Q: What does PBEsol give for BaZnGaSn2 (I-4m2, #119)?
A: The density of states within about 0.2 eV of the Fermi level is 0.239 states/eV per atom, the shear modulus (Hill average) is 23.23 GPa, the Young's modulus (Hill average) is 59.94 GPa, the elastic constant C11 is 72.82 GPa, the elastic constant C12 is 40.17 GPa and the elastic constant C13 is 31.43 GPa.

Task: estimate the PBEsol result for SrZrP2O8 (C2/m, #12).
Answer: mean electron effective mass 1.74 electron masses

Task: estimate the r2SCAN result for In3GaAs4 (Pmm2, #25).
Answer: volume 27.0 Å³ per atom

Task: estimate the PET-OMAD-S (machine-learned potential) result for TiWN2 (Pmm2, #25) (remark: without LO-TO splitting).
Answer: highest zone-center phonon frequency 622 cm⁻¹

Q: What does PBEsol give for BaZnGa2Ge (I-4m2, #119)?
A: The volume is 21.5 Å³ per atom.

Q: What does PBEsol give for ScFe2In (Fm-3m, #225) (remark: without LO-TO splitting)?
A: The highest zone-center phonon frequency is 259 cm⁻¹.

Task: estimate the PBEsol result for Sr2RuH6 (Fm-3m, #225) (ε_biax = +2% in the (001) plane).
Answer: static dielectric constant 11.1

Task: estimate the HSE06 result for ZrAgCd2 (P4/mmm, #123) (constrained to the ZrAgIn2 lattice).
Answer: calculated band gap 0.00 eV

Task: estimate the PBEsol result for pyrite-type GeN2 (Pa-3) (+1.5% biaxial strain in the (001) plane).
Answer: static dielectric constant 17.0

Q: What does r2SCAN give for Be4SO3 (Amm2, #38)?
A: The static dielectric constant is 9.0.

Q: What does PBEsol give for Mg3Rh2Ni (Cmmm)?
A: The density of states within about 0.2 eV of the Fermi level is 0.483 states/eV per atom, the shear modulus (Hill average) is 60.13 GPa, the Young's modulus (Hill average) is 154.1 GPa, the Drude plasma energy (mean over directions) is 5.518 eV, the resistivity times mean free path, ρλ (mean over directions) is 10.31 10⁻¹⁶ Ω m² and the Poisson's ratio (Hill average) is 0.281.

Q: What does PBEsol give for ScAlTa2O8 (Imm2, #44) (remark: without LO-TO splitting)?
A: The highest zone-center phonon frequency is 853 cm⁻¹.

Task: estimate the SevenNet-0 (machine-learned potential) result for TaTiVCu (Ama2).
Answer: transverse speed of sound in a polycrystal 2.108 km/s and elastic Debye temperature 285.8 K

Task: estimate the WC result for CsKMnF2Cl4 (I-4m2, #119) (remark: doubtful: the cell and its end members may not have kept one structure).
Answer: energy of mixing from Cs2MnF2Cl4 and K2MnF2Cl4 in the I4/mmm structure 8.740 meV/atom

Q: What does PBEsol give for Ba4MgSe5 (R-3m)?
A: The mean electron effective mass is 0.41 electron masses.

Q: What does PBEsol give for Ga2In4N3As3 (Pmm2, #25) (remark: without LO-TO splitting)?
A: The highest zone-center phonon frequency is 477 cm⁻¹.